Calculated properties

compound & case & method & remark & result \\
\hline
CuO adsorbate on Cu(111) & - & rev-vdW-DF2 & - & shortest bond from adsorbate Cu to surface Cu 2.35 Å; shortest bond from adsorbate O to surface Cu 1.95 Å; Cu-O bond length within the adsorbate 1.96 Å \\
CuCl adsorbed on Al-terminated θ-CuAl2(001) precovered with 5.5 Cl per nm² & 1.46 nm² cell & rev-vdW-DF2 & the layer rearranges into a higher form than its reference, and a lower one may exist & shortest bond from adsorbate Cu to surface Cu 2.40 Å; shortest bond from adsorbate Cu to surface Al 2.45 Å; shortest bond from adsorbate Cl to surface Al 2.36 Å; Cu-Cl bond length within the adsorbate 2.25 Å \\